{"formula": "first saddle point for Zr-N bond cleavage in ZrF3-NHZr(OH)3, a cluster model of an oxidised zirconium nitride surface, by HCl in water", "case": "3 further explicit waters, etchant at 1 mol/L, its parts already together, a path on which the metal first binds the new group; at this point: Zr-Cl forms", "xc": "B3LYP-D4/C-PCM", "magnitude of the imaginary frequency [cm-1]": 42, "angle between the forming bond and the bond to the leaving group [degrees]": 97}
{"formula": "single Ti adatom on 3% biaxially tensile-strained Al(111)", "xc": "r2SCAN+rVV10", "remark": "this method missed its lab check on metal adatoms", "adsorption energy from the free atom (negative if bound) [eV]": -3.006}
{"formula": "wurtzite AlN", "sg": "P63mc", "case": "Si on Al's site next to a vacancy of N, charge -1, spin 1/2, about Cs symmetry, nucleus: Al with 3 N at 1.93 to 1.95 Å, 2.71 Å from the atom with the most spin, mean of 2 alike", "xc": "DD-PBE0 on HSE06 geometries", "net spin on the atom (in its Voronoi cell) [electrons]": 0.172}
{"formula": "orthorhombic NiSi (nickel monosilicide)", "sg": "No. 62", "case": "carbon-oxygen complex with each atom occupying its own nickel vacancy in an off-centre position, MnP structure type, 96-site cell, separated by 3.21 Å (3.34 Å between the unrelaxed lattice sites), 1 common host neighbour(s), C with 4 Si and 1 Ni neighbours, O with 3 Si neighbours", "xc": "DFT (r2SCAN)", "shortest O-Si distance [Å]": 1.74, "displacement of O off the lattice site [Å]": 1.13}
{"formula": "tetragonal ZrSiO4 (zirconium silicate)", "sg": "No. 141", "case": "N(O), spin state with total moment 1 μB for defect charge +2 and 0 μB for defect charge +1, metastable form of the defect at charge +1", "xc": "DD-r2SCAN", "remark": "one charge is never the lowest (negative U); the same atoms are lower as another defect; such values missed their lab check", "emission width at 0 K (electron capture at charge +2) [eV]": 0.67, "emission width at 0 K (hole capture at charge +1) [eV]": 0.65}
{"formula": "4H-SiC (P63mc) at a substitutional Bi doping level of 3.8×10²⁰/cm³ (0.781% of Si lattice sites)", "case": "periodic array of neutral dopants, site beside 4 C (quasi-cubic), at the undoped r2SCAN lattice, a competing form, moved to the site beside 4 C (hexagonal), site symmetry 3m", "xc": "DFT (r2SCAN)", "remark": "not checked against measurements", "energy relative to the preferred form with site symmetry 3m [eV]": 0.09, "mean nearest-neighbor distance of Bi [Å]": 2.146, "shortest nearest-neighbor distance of Bi [Å]": 2.144, "longest nearest-neighbor distance of Bi [Å]": 2.151, "displacement of Bi from the lattice site [Å]": 0.00}
{"formula": "Ga vacancy decorated with H near the interface of an Al2SiO5 overlayer on GaN(0001)", "case": "3.5 Å from the Al2SiO5/Ga-face GaN(0001) interface (interface 1), on the GaN side", "xc": "hybrid DFT (HSE06)", "remark": "one site in one model", "net spin moment (charge state -1) [μB]": 1, "length of the H atom's shortest bond, to N (charge state -1) [Å]": 1.027, "intrinsic atomic orbital (IAO) charge of the H atom (charge state -1) [e]": 0.32, "largest Hirshfeld spin of one atom, on N (charge state -1) [μB]": 0.73}
{"formula": "F-passivated 2×1 Si(100) surface with each dimer atom capped by a single F", "case": "one impact of a neutral 75 eV Ar atom, θ = 0°, impact point 0.1 Å from the topmost atom, F, trajectory 0.11 Å from F sitting 1.5 Å above the top and 0.60 Å from top-level Si, T = 0 K", "xc": "RPBE on r2SCAN geometries", "remark": "not checked against measurements; an atom ended towards the impact's periodic image; the slab is thin for this impact; not converged with the k-mesh; one trajectory, not a mean", "lasting energy change (of the relaxed slab and whatever left it, at rest, over the untouched slab and the free projectile) [eV]": 16.15}